Task: estimate the r2SCAN + SOC result for Cs2Mn3ScF12 (space group R-3m).
Answer: μ_orb of Mn (spins ∥ c) -0.013 μ_B and orbital magnetic moment of manganese with spins along the a axis -0.003 μ_B

Q: What does r2SCAN + SOC give for Ca₂MnP₂ (calcium manganese phosphide) (space group Ibam)?
A: The orbital contribution to the Mn magnetic moment with spins oriented along [−0.09 1 0] is 0.008 μ_B and the orbital contribution to the Mn magnetic moment with spins oriented along [1 0.03 0] is 0.008 μ_B.

Task: estimate the r2SCAN + SOC result for Ba₂MnF₆ (barium manganese fluoride) (space group I4/mmm).
Answer: μ_orb of Mn (spins ∥ c) 0.002 μ_B and Mn orbital moment for magnetization along [110] 0.002 μ_B

Q: What does r2SCAN + SOC give for SrCo₂Si (strontium cobalt silicide) (space group P6₃/mmc)?
A: The μ_orb of Si (spins ∥ c) is 0.003 μ_B and the orbital magnetic moment of silicon with spins along the a axis is 0.001 μ_B.

Q: What does r2SCAN + SOC give for the Ti-Fe-Rh compound Ti₃FeRh₂ (space group Cmmm)?
A: The μ_orb of Fe (spins ∥ c) is 0.026 μ_B, the μ_orb of Rh (spins ∥ c) is 0.014 μ_B, the orbital magnetic moment of iron with spins along the a axis is 0.025 μ_B and the orbital magnetic moment of rhodium with spins along the a axis is 0.012 μ_B.

Q: What does r2SCAN + SOC give for the Y-Mg-Co compound Y₂MgCo₂ (space group Cmmm)?
A: The orbital magnetic moment of magnesium with spins along the a axis is -0.002 μ_B and the μ_orb of Mg (spins ∥ c) is -0.001 μ_B.

Q: What does r2SCAN + SOC give for Hf4MnCuP2 (space group Pm)?
A: The Mn orbital moment for magnetization along [1 0 3̄] is 0.006 μ_B and the orbital contribution to the Mn magnetic moment with spins oriented along [1 0 0.36] is 0.000 μ_B.

Q: What does r2SCAN + SOC give for TiCoRuSi (titanium cobalt ruthenium silicide) (space group F4̄3m)?
A: The μ_orb of Ru (spins ∥ c) is 0.003 μ_B and the orbital magnetic moment of ruthenium with spins along the a axis is 0.003 μ_B.